Simulation summary

Chevrel-phase YMo₆Se₈
functional: r2SCAN, from the optical spectrum
ħω_p (Drude): 1.25 eV

orthorhombic Ac₂SnTe₄Se₃ (space group Cmcm)
functional: r2SCAN+rVV10
calculated density: 7.14 g cm⁻³
E_hull (compound itself excluded from the hull): 10 meV/atom
cohesion energy: 4.19 eV per atom
density of states at the Fermi level: 0.16 per eV per atom

monoclinic scandium carbodiimide (Sc₂(CN₂)₃) (space group C2/m)
functional: r2SCAN
formation energy: -0.86 eV per atom

orthorhombic NaAlSe₂ (space group Fdd2)
functional: r2SCAN, of the electrons alone, at long wavelengths
birefringence: 0.044
refraction index: 2.121